TaNb2N3(10-10) [R32, rhombohedral] (7.4 Å film) was studied in DFT (PBE), where its specific surface energy equals 2.93 J/m2.
A neutral niobium antisite on the tellurium site (NbTe) in NbWSe3Te [P3m1, trigonal] (24-atom cell) was studied in DFT-LDA, where its electronic DOS in a window of about ±0.4 eV centered on the Fermi energy equals 0.309 states/eV per atom.
Within SevenNet-l3i5 (machine-learned potential), arsenopyrite-type FeSbS(0 1 0) (11.7 Å film) is found to have a specific surface energy of 0.63 J/m2.
Within PBE+D3(BJ), the (110) surface of 3C-SiC [F-43m] (7.7 Å film, hydrogen-capped) is found to have an IP of 5.13 eV.